Calculated properties

* Mo(110)/HfSiO4(110) contact: r2SCAN+rVV10 with HSE06 band edges (remark: this method failed a lab check: a barrier's change between two metals on one substrate) electron barrier 2.41 eV, hole barrier 4.88 eV
* Fm-3m Ag(100) on Imm2 Cu2GeTe3(010): r2SCAN+rVV10 work of separation 0.996 J/m², shortest distance across 2.65 Å, contact potential -0.328 eV